Computed values

r²SCAN+U predicts that Ni6Fe2O9 (P-31m) has a bulk modulus B_0 of 185 GPa.

DD-RSH-CAM predicts that low-cristobalite AlPO4 (C2221) has a computed bandgap energy of 11.02 eV. Measurements on AlPO4 (phase not stated) find an optical gap of 8.1 eV.

PBEsol+DMFT at 600 K with a fixed double counting, paramagnetic gives ZnTi2Te4 (Fd-3m) (double counting: fixed, bands: pbesol, kelvin: 600) an E_g (DMFT, paramagnetic) of 0.0 eV, a DMFT mass enhancement of 1.96, a γ_DMFT per f.u. of 46.1 mJ/(mol K²), a largest long-lived local moment along one axis in paramagnetic DMFT of 0.76 Bohr magnetons and a largest DMFT instantaneous on-site magnetic moment (z component) of 1.66 Bohr magnetons.

r²SCAN+U+rVV10 predicts that HfSnGeO₆ (P4₂nm, No. 102) (treated as non-magnetic) has a cell volume per atom of 11.2 Å3/atom.

DFT-r2SCAN gives the molybdenum manganese carbide Mo₃MnC (P4/nmm, No. 129) a computed bandgap energy of 0.00 eV.

DFT-r2SCAN gives CaIrO₃F (Pca2₁, No. 29) (treated as non-magnetic) a cell volume per atom of 12.2 Å3/atom.

r²SCAN+rVV10 gives Th₃SbAs₃ (P2₁3, No. 198) a mean linear thermal expansion coefficient at 300 K within the full quasi-harmonic approximation (r2SCAN) of 9.4 ×10⁻⁶ K⁻¹ and a fraction of the positive contribution to thermal expansion canceled by modes with negative Grüneisen parameters at 300 K (r2SCAN) of 0.00 %.

r²SCAN+rVV10 gives MgGeP2 (I-42d) a D_calc of 3.01 g/cm³, an energy above the convex hull of competing phases of 11 meV per atom and a cohesive energy of 3.63 eV/atom. Measurements on MgGeP2 (sphalerite, F-43m) find a density of 2.92 g/cm³ (298 K, X-ray).

DFT-r2SCAN gives MnCoB (Fmmm) a D_calc of 7.58 g/cm³, an energy above the convex hull of competing phases of 152 meV per atom, a cohesive energy of 4.94 eV/atom and a DOS(E_F) of 0.35 per eV per atom.

DFT-r2SCAN predicts that HfTa₂W₄ intermetallic (R3̄m, No. 166) has an E_form of -0.06 eV/atom.

DFT-r2SCAN gives Mn₂NiGa intermetallic (P4/nmm, No. 129) a cell volume per atom of 13.2 Å3/atom.

r²SCAN+rVV10 predicts that SnNb2O7 (C2/c) has a net magnetic moment μ of 0.00 Bohr magnetons per atom.